DFT results

formula & symmetry & functional & remark & top zone-centre optical mode [cm^-1] \\
\hline
Pb$_3$CdSn$_2$S$_6$ & C2/m & SevenNet-l3i5 (machine-learned potential) & without LO-TO splitting & 244 \\